First-principles data

| compound | case | functional | remark | result |
|---|---|---|---|---|
| bare Ru(0001) slab | reaction [C4H7O]* + Ru(dmbd)(CO)3 → [C4H7O]Ru(dmbd)(CO)2* + CO (Ru(dmbd)(CO)3 = tricarbonyl(2,3-dimethylbutadiene)ruthenium) at a full inhibitor layer of butanal (bound by butanal → C4H7O* + ½ H2; 3.8 per nm²), less one molecule per cell,, simulation cell cross-section 1.57 nm² | optB88-vdW//r2SCAN+rVV10 | not checked against measurements; a spectator ligand has slipped on or left its metal | transition-state energy referenced to the reactants at infinite separation 0.07 eV; surface reaction barrier starting from the adsorbed state 0.77 eV; final-state energy with products adsorbed, relative to reactants at infinite separation -0.18 eV |
| low-density amorphous structure of InGaZnO₄ at 5.53 grams per cubic centimetre | O atom (bonded to 2 In and 1 Ga; 2.60 Å from the defect) at an O vacancy (charge 0; the missing O was bonded to 1 In, 1 Ga and 1 Zn; nearest metals Ga at 1.5 Å, Zn at 1.7 Å, In at 2.1 Å, Ga at 2.8 Å and Ga at 3.3 Å) | HSE06 on r2SCAN geometries | such values missed their lab check; a learned potential made the glass | ¹⁷O NMR quadrupolar coupling parameter C_Q 5.93 MHz |
| wurtzite-type AlN(0001) layer contacted on both sides by grounded IrAl(110) electrodes | 8 cation planes thick, CsCl-type IrAl strained to fit the film, abrupt single-domain model, polarized from bottom to top, with one N moved from the film's outermost layer into the electrode at the bottom interface, one per 83 Å², neutral cell | r2SCAN+rVV10 | not checked against measurements; the electrode is strained by up to 5.8%; an electrode reconstructed | minimum vacancy–nitrogen separation after structural relaxation 2.85 Å; minimum vacancy–iridium separation after structural relaxation 1.38 Å; minimum vacancy–aluminum separation after structural relaxation 1.75 Å; distance from the moved N to the nearest Ir (after relaxation) 2.12 Å; distance from the moved N to the nearest Al (after relaxation) 1.82 Å |
| β-Si₃N₄(0001) slab terminated by 6.0 NH₂ and 6.0 NH per square nanometer of surface | surface N atom (bonded to H and Si, and to Ru of the adsorbate; accepting an H bond from N; 0.1 Å above the adsorbate-free surface's top heavy atom) beside the adsorbed product of the step N-H* + RuCp2 → N-Ru(C5H5)* + CpH, coverage = 0.67/nm2 | r2SCAN on r2SCAN+rVV10 geometries | the product may have lower forms | Q_Bader of N (ground state) -1.60 e; QTAIM charge of N in the presence of the core hole, including the hole's charge -1.40 e |